According to PBEsol, TiZn in P4/mmm has a volume of 15 Å³/atom.